Within r²SCAN+rVV10, MoP₂ (#36) (pressurized to 12 GPa) is found to have a density of states within about 0.2 eV of the Fermi level of 0.147 states/eV per atom. Within r2SCAN meta-GGA, Ta5Mn4Ni (P4/mmm) is found to have a formation energy of -0.11 eV per atom. Within OFR2, Ni2Co3Ru5 (Amm2) (Amm2 order with 60% unlike pairs) is found to have a computed band gap of 0.00 eV. CoNiAs (#62) was studied in DFT (PBEsol), where its computed band gap equals 0.00 eV.